Calculated properties

zinc aluminum telluride (ZnAl2Te4) in P-42m
functional: r2SCAN and r2SCAN+rVV10
ε∞: 7.42
ε_ionic: 2.44
optical refractive index: 2.72
optical anisotropy Δn: 0.011
below-bandgap Fresnel reflectance: 0.214
αe: 34.4 Å³ per formula unit

Er1 Rb1 Te3 Zn1 in Cmcm
functional: r2SCAN and r2SCAN+rVV10
ε∞: 6.19
ε_ionic: 5.46
optical refractive index: 2.49
optical anisotropy Δn: 0.429
below-bandgap Fresnel reflectance: 0.182
αe: 30.2 Å³ per formula unit